We ran r2SCAN+rVV10 with HSE06 band edges on monolayer Bi2Te2S stacked on monolayer TiNBr (remark: unreliable, as it has next to no gap; this method failed a lab check: barrier for holes) and found that its band offset VBM(TiNBr) − VBM(Bi2Te2S) is -1.21 eV.
When monolayer WSSe stacked on monolayer SiH is calculated with r2SCAN+rVV10 with HSE06 band edges (remark: this method failed a lab check: barrier for holes), the band offset VBM(SiH) − VBM(WSSe) is -0.332 eV.
When HfSSe on MoSSe is calculated with r2SCAN+rVV10 with HSE06 band edges (remark: this method failed a lab check: barrier for holes), the band offset VBM(MoSSe) − VBM(HfSSe) is 0.585 eV.
We ran r2SCAN+rVV10 with HSE06 band edges on MgBr2 on BiOI (remark: this method failed a lab check: barrier for holes) and found that its band offset VBM(BiOI) − VBM(MgBr2) is 1.29 eV.
We ran r2SCAN+rVV10 with HSE06 band edges on WTeSe on ZrS2 (remark: this method failed a lab check: barrier for holes) and found that its band offset VBM(ZrS2) − VBM(WTeSe) is -1.49 eV.
When monolayer MoS2 stacked on monolayer GeH is calculated with r2SCAN+rVV10 with HSE06 band edges (remark: this method failed a lab check: barrier for holes), the band offset VBM(GeH) − VBM(MoS2) is 1.15 eV.
When monolayer WSe2 stacked on monolayer BiITe is calculated with r2SCAN+rVV10 with HSE06 band edges (remark: this method failed a lab check: barrier for holes), the band offset VBM(BiITe) − VBM(WSe2) is -0.529 eV.
When monolayer LaOI stacked on monolayer WTeSe is calculated with r2SCAN+rVV10 with HSE06 band edges (remark: this method failed a lab check: barrier for holes), the band offset VBM(WTeSe) − VBM(LaOI) is 1.61 eV.
When monolayer InOCl stacked on monolayer antimonene is calculated with r2SCAN+rVV10 with HSE06 band edges (remark: this method failed a lab check: barrier for holes), the band offset VBM(antimonene) − VBM(InOCl) is 3.73 eV.
When AlOCl on MoSi2N4 is calculated with r2SCAN+rVV10 with HSE06 band edges (remark: this method failed a lab check: barrier for holes), the band offset VBM(MoSi2N4) − VBM(AlOCl) is 2.97 eV.
When monolayer LaOI stacked on monolayer SnS2 is calculated with r2SCAN+rVV10 with HSE06 band edges (remark: this method failed a lab check: barrier for holes), the band offset VBM(SnS2) − VBM(LaOI) is -0.397 eV.
When monolayer CaI2 stacked on monolayer ZrS2 is calculated with r2SCAN+rVV10 with HSE06 band edges (remark: this method failed a lab check: barrier for holes), the band offset VBM(ZrS2) − VBM(CaI2) is 0.0758 eV.